According to r²SCAN, BaCd<sub>2</sub> (#74) has a permittivity at 633 nm (ε1) of -7.1 and a permittivity at 633 nm (ε2) of 18.

According to r²SCAN, Sc<sub>6</sub>NiSe<sub>2</sub> (#189) has a permittivity at 633 nm (ε1) of -1.1 and a permittivity at 633 nm (ε2) of 15.

According to r2SCAN+rVV10, AgMgIn4Se8 (R3m) has a permittivity at 633 nm (ε1) of 7.1 and a permittivity at 633 nm (ε2) of 2.2.

According to r²SCAN, Hf3Zr4P8 (C2/m) has a permittivity at 633 nm (ε1) of 1.2 and a permittivity at 633 nm (ε2) of 12.

At the r²SCAN level, BiZrSi2O8 (I-4m2) shows a permittivity at 633 nm (ε1) of 3.6 and a permittivity at 633 nm (ε2) of 1.1.

At the r²SCAN level, Hf2Rh3In2 (R-3m) shows a permittivity at 633 nm (ε1) of 9.5 and a permittivity at 633 nm (ε2) of 18.

At the r²SCAN level, MnPdAs (P-62m) shows a permittivity at 633 nm (ε1) of 0.03 and a permittivity at 633 nm (ε2) of 17.

At the r²SCAN level, Mg<sub>3</sub>Ag<sub>4</sub>Ga (#71) shows a permittivity at 633 nm (ε1) of -20 and a permittivity at 633 nm (ε2) of 17.